Simulation summary

At the r2SCAN+rVV10 level, YAlTe3 (space group Ama2) (remark: without LO-TO splitting) shows a highest-frequency Γ mode without LO–TO splitting of 339 cm⁻¹.
At the DFT-r2SCAN level, BaSrO2 (space group P4/mmm) (remark: has imaginary modes; without LO-TO splitting) shows a highest-frequency Γ mode without LO–TO splitting of 286 cm⁻¹.
At the DFT-r2SCAN level, (NH4)2NaRh(NO2)6 (space group Fm-3) (remark: has imaginary modes; without LO-TO splitting) shows a highest-frequency Γ mode without LO–TO splitting of 3505 cm⁻¹.
At the DFT-r2SCAN level, Ga4AsP3 (space group P-43m) (remark: without LO-TO splitting) shows a highest-frequency Γ mode without LO–TO splitting of 358 cm⁻¹.
At the r2SCAN+U level, Ba3Fe2RhO9 (space group P63mc) (remark: without LO-TO splitting) shows a highest-frequency Γ mode without LO–TO splitting of 723 cm⁻¹.
According to DFT-r2SCAN, Sr3Mo2N6 (space group Imm2) (remark: without LO-TO splitting) has a highest-frequency Γ mode without LO–TO splitting of 908 cm⁻¹.
At the DFT-r2SCAN level, NiV3S6 (space group P-1) (remark: has imaginary modes; without LO-TO splitting) shows a highest-frequency Γ mode without LO–TO splitting of 369 cm⁻¹.
At the DFT-r2SCAN level, Y3C4 (space group P4/mnc) (remark: without LO-TO splitting) shows a highest-frequency Γ mode without LO–TO splitting of 1675 cm⁻¹.
At the DFT-r2SCAN level, chalcopyrite cadmium silicon arsenide (space group I-42d) (remark: without LO-TO splitting) shows a highest-frequency Γ mode without LO–TO splitting of 386 cm⁻¹.
At the DFT-r2SCAN level, FrClF4 (space group C2/c) (remark: without LO-TO splitting) shows a highest-frequency Γ mode without LO–TO splitting of 565 cm⁻¹.
At the DFT-r2SCAN level, V6Ni16Si7 (space group Fm-3m) (remark: without LO-TO splitting) shows a highest-frequency Γ mode without LO–TO splitting of 493 cm⁻¹.
At the r2SCAN+U level, CoGe2F6 (space group C2/c) (remark: has imaginary modes; without LO-TO splitting) shows a highest-frequency Γ mode without LO–TO splitting of 517 cm⁻¹.
At the DFT-r2SCAN level, Ba3RuO7 (space group P4/mbm) (remark: has imaginary modes; without LO-TO splitting) shows a highest-frequency Γ mode without LO–TO splitting of 735 cm⁻¹.
According to DFT-r2SCAN, Fr2RbGdF6 (space group Fm-3m) (remark: has imaginary modes; without LO-TO splitting) has a highest-frequency Γ mode without LO–TO splitting of 482 cm⁻¹.
At the DFT-r2SCAN level, magnesium dimolybdate (MgMo2O7) (space group P21/c) (remark: without LO-TO splitting) shows a highest-frequency Γ mode without LO–TO splitting of 1031 cm⁻¹.
At the r2SCAN+rVV10 level, HgIn4Te3 (space group P2/c) (remark: without LO-TO splitting) shows a highest-frequency Γ mode without LO–TO splitting of 120 cm⁻¹.
At the DFT-r2SCAN level, huntite CaMg3(CO3)4 (remark: without LO-TO splitting) shows a highest-frequency Γ mode without LO–TO splitting of 1512 cm⁻¹.
According to DFT-r2SCAN, SnTa3S6 (space group P63/mcm) (remark: without LO-TO splitting) has a highest-frequency Γ mode without LO–TO splitting of 379 cm⁻¹.
At the DFT-r2SCAN level, spinel Sn3N4 (space group Fd-3m) (remark: without LO-TO splitting) shows a highest-frequency Γ mode without LO–TO splitting of 740 cm⁻¹.
According to DFT-r2SCAN, Fe3SnGe (space group R-3m) (remark: without LO-TO splitting) has a highest-frequency Γ mode without LO–TO splitting of 280 cm⁻¹.
According to r2SCAN+U, AgNiGaF6 (space group P-31c) (remark: without LO-TO splitting) has a highest-frequency Γ mode without LO–TO splitting of 527 cm⁻¹.
At the DFT-r2SCAN level, LaRhSi (space group P213) (remark: without LO-TO splitting) shows a highest-frequency Γ mode without LO–TO splitting of 384 cm⁻¹.
According to DFT-r2SCAN, potassium hexafluororuthenate(V) (KRuF6) (space group R-3m) (remark: has imaginary modes; without LO-TO splitting) has a highest-frequency Γ mode without LO–TO splitting of 656 cm⁻¹.
At the DFT-r2SCAN level, weberite-type La3TaO7 (space group Cmcm) (remark: has imaginary modes; without LO-TO splitting) shows a highest-frequency Γ mode without LO–TO splitting of 815 cm⁻¹.
At the r2SCAN+rVV10 level, Rb2LiDyBr6 (space group Fm-3m) (remark: has imaginary modes; without LO-TO splitting) shows a highest-frequency Γ mode without LO–TO splitting of 234 cm⁻¹.
At the r2SCAN+rVV10 level, laitakarite (Bi4Se3) (space group R-3m) (remark: without LO-TO splitting) shows a highest-frequency Γ mode without LO–TO splitting of 167 cm⁻¹.
According to DFT-r2SCAN, strontium hafnate (SrHfO3) (space group P4/mbm) (remark: without LO-TO splitting) has a highest-frequency Γ mode without LO–TO splitting of 797 cm⁻¹.
According to r2SCAN+U, CrNb2O6 (space group P42/mnm) (remark: without LO-TO splitting) has a highest-frequency Γ mode without LO–TO splitting of 748 cm⁻¹.
According to r2SCAN+rVV10, CHKN4O (space group P21/c) (remark: without LO-TO splitting) has a highest-frequency Γ mode without LO–TO splitting of 2901 cm⁻¹.
According to r2SCAN+U, CaMnTi(PO4)3 (space group Cc) (remark: without LO-TO splitting) has a highest-frequency Γ mode without LO–TO splitting of 1197 cm⁻¹.
At the r2SCAN+rVV10 level, Ca8Bi3Sb3 (space group C2) (remark: without LO-TO splitting) shows a highest-frequency Γ mode without LO–TO splitting of 194 cm⁻¹.
According to DFT-r2SCAN, LuNiAl2 (space group Cmcm) (remark: without LO-TO splitting) has a highest-frequency Γ mode without LO–TO splitting of 371 cm⁻¹.